Compound	Symmetry	Case	Functional	Remark	Result
amorphous SiO2/amorphous InGaZnO4 heterostructure	-	O atom (bonded to 2 Ga at 1.83 Å with an angle of 139°; 2.9 Å from the defect's centre; 3.0 Å into the amorphous InGaZnO4 from the interface) at an O vacancy with 2 N in place of 2 O beside it (charge 0; 1.0 Å into the amorphous InGaZnO4 from the interface) in a stack	r²SCAN ΔSCF on HSE06 geometries	atoms' shifts narrowly missed their lab check; one small model of the interface; includes a wider rearrangement of the stack	core-level shift (CLS) of O 1s from its mean binding energy inside the pristine (defect-free) amorphous InGaZnO4 -0.27 eV
RuTi	Pm-3m	Os diffusion by exchange with a vacancy, on the Ru sublattice, in a pair with one Ru vacancy	optB86b-vdW on r²SCAN geometries	not checked against measurements; activation energies built on it missed their lab check	3D migration barrier 4.92 eV; highest saddle-point energy for solute jumps, relative to the most stable solute–vacancy pair 4.92 eV
O vacancy near the interface of nitrided SiO2 on 4H-SiC(11-20)	-	a-SiO2 side, 0.6 Å from interface 1, site with 2 Si nearest neighbors	TASK	one site in one model; the same calculation in HSE06 missed its lab check	U_eff (q = +1) -0.16 eV; U_eff (q = 0) 5.05 eV
SiO2(0001) (α-quartz) with a surface hydroxyl density of 9.7 nm⁻² in the form of geminal silanols	-	etch step (*O)2Si(OH)2 + HF(g) + NH3(g) → (*O)2SiF(OH) + H2O(g) + NH3(g) (HF replacing OH, with NH3 as the proton's relay), periodic surface cell, 1.44 nm² in area	rev-vdW-DF2//r²SCAN+rVV10	not checked against measurements	reaction energy from the separated reactants to the separated products -0.07 eV; energy change from the separated reactants to the products as adsorbed, desorption not included -0.72 eV; E_des of both gaseous products 0.65 eV